{"formula": "YbIn₂P₂", "sg": "R3̄m", "xc": "r²SCAN", "interband imaginary permittivity ε″ at 0.5 eV": 7.4, "interband imaginary permittivity ε″ at 0.75 eV": 8.2, "interband imaginary permittivity ε″ at 1 eV": 9.6, "interband imaginary permittivity ε″ at 1.25 eV": 9.5, "interband imaginary permittivity ε″ at 1.5 eV": 4.7, "interband imaginary permittivity ε″ at 2 eV": 3.7}
{"formula": "YCuGa₂", "sg": "Cmcm", "xc": "r²SCAN", "principal EFG component V_zz at the Y site [×10²¹ V/m²]": 3.23, "electric field gradient asymmetry η at the yttrium nucleus": 0.03, "principal EFG component V_zz at the Cu site [×10²¹ V/m²]": 0.63, "electric field gradient asymmetry η at the copper nucleus": 0.47, "unsigned quadrupole coupling constant (QCC) of Cu [MHz]": 3.36, "maximum copper nuclear quadrupole resonance (NQR) frequency [MHz]": 1.74}
{"formula": "LaAg₇Zn₅", "sg": "Imm2", "xc": "r²SCAN", "interband imaginary permittivity ε″ at 0.5 eV": 123, "interband imaginary permittivity ε″ at 0.75 eV": 77, "interband imaginary permittivity ε″ at 1 eV": 55, "interband imaginary permittivity ε″ at 1.25 eV": 33, "interband imaginary permittivity ε″ at 1.5 eV": 21, "interband imaginary permittivity ε″ at 2 eV": 12}
{"formula": "Hf₅NbMn₆", "sg": "Immm", "xc": "r²SCAN", "N(E_F) with SOC [per eV per atom]": 0.88, "binding energy per atom relative to free atoms (SOC included) [eV/atom]": 4.68}
{"formula": "Tl2WBr6", "sg": "I4/m", "xc": "r²SCAN+U+rVV10", "electron mass m* in the basal (ab) plane [m_e]": 2.8, "c-axis electron effective mass [m_e]": 8.3}
{"formula": "BaZn2SnSi", "sg": "I4mm", "xc": "r²SCAN", "N(E_F) with SOC [per eV per atom]": 0.18}
{"formula": "Ca₄Ni₂CuC₅", "sg": "C2/m", "xc": "r²SCAN", "R at λ = 450 nm [%]": 28, "R at λ = 550 nm [%]": 31, "R at λ = 633 nm [%]": 32, "R at λ = 650 nm [%]": 34}
{"formula": "Cs2IrO2Cl4", "sg": "I4/mmm", "xc": "r²SCAN+rVV10 shifted to the HSE06 gap", "refractive index perpendicular to the c axis at 589 nm": 1.86, "refractive index along the c axis at 589 nm": 2.25}
{"formula": "NaAgCdSe₂", "sg": "P3m1", "xc": "r²SCAN+rVV10", "electron mass m* in the basal (ab) plane [m_e]": 0.11, "c-axis electron effective mass [m_e]": 0.15}
{"formula": "BaIn2Sn2", "sg": "I4/mmm", "xc": "r²SCAN", "unsigned quadrupole coupling constant (QCC) of In [MHz]": 120, "maximum indium nuclear quadrupole resonance (NQR) frequency [MHz]": 20.0, "principal EFG component V_zz at the Sn site [×10²¹ V/m²]": -15.3, "electric field gradient asymmetry η at the tin nucleus": 0.00}
{"formula": "Pd₆P", "sg": "P2₁/c", "xc": "r²SCAN", "stiffness matrix element C11 [GPa]": 250, "stiffness matrix element C12 [GPa]": 155, "stiffness matrix element C13 [GPa]": 127, "stiffness matrix element C22 [GPa]": 206, "stiffness matrix element C23 [GPa]": 139, "stiffness matrix element C33 [GPa]": 198}
{"formula": "Rh₄IrGa₅", "sg": "P4/mmm", "xc": "r²SCAN", "bulk modulus B_0 [GPa]": 217}